Simulation summary

According to HSE06//r2SCAN+rVV10, the removal of one surface atom as GaCl3(g) on Cl adsorbed on clean GaAs(110), coverage 8.9 nm⁻² (1.35 nm² slab cell) (remark: not checked against measurements; a rebuilt layer, which a real surface needn't reach; an upper bound) has a removal energy at the easiest site found, with any ligands taken from the surface of 0.21 eV.

According to HSE06//r2SCAN+rVV10, the removal of one surface atom as SiCl(g) on 0.7 HCl nm⁻² on initially bare Si(111) with the (2×2) adatom–rest-atom reconstruction (1.53 nm² slab cell) (remark: not checked against measurements; a rebuilt layer, which a real surface needn't reach; an upper bound) has a removal energy at the easiest site found, with any ligands taken from the surface of 6.21 eV.

According to rev-vdW-DF2//r2SCAN+rVV10, the removal of one surface atom as NH3(g) on β-Si<sub>3</sub>N<sub>4</sub>(0001) surface with OH and NH densities of 6.0 and 6.0 per nm², after 2.7 HCl per nm² were adsorbed (1.50 nm² slab cell) (remark: not checked against measurements; a rebuilt layer, which a real surface needn't reach; an upper bound; the starting surface has a lower form) has a removal energy at the easiest site found, with any ligands taken from the surface of 1.20 eV.

According to HSE06//r2SCAN+rVV10, the removal of one surface atom as SiCl(g) on initially adsorbate-free p(2×2) buckled-dimer Si<sub>0.5</sub>Ge<sub>0.5</sub>(100), bearing 6.5 adsorbed Cl atoms per nm² (1.23 nm² slab cell) (remark: not checked against measurements; an upper bound; one random arrangement of the alloy) has a removal energy at the easiest site found, with any ligands taken from the surface of 5.25 eV.

At the r2SCAN+rVV10 level, the removal of one surface atom as SiH4(g) on monolayer-H-terminated 4H-SiC(0001), one H per surface Si atom, after adsorbing 12.2 H per nm² (0.98 nm² slab cell) (remark: not checked against measurements; a rebuilt layer, which a real surface needn't reach; an upper bound; on the hexagonally stacked one of this polytype's two terraces) shows a removal energy at the easiest site found, with any ligands taken from the surface of 0.55 eV.

At the rev-vdW-DF2//r2SCAN+rVV10 level, the removal of one surface atom as GeF(g) on germanium (111), monolayer hydrogen-terminated (one H per top Ge atom), after 2.4 H per nm² are replaced by fluorine (1.25 nm² slab cell) (remark: not checked against measurements; an upper bound) shows a removal energy at the easiest site found, with any ligands taken from the surface of 3.98 eV.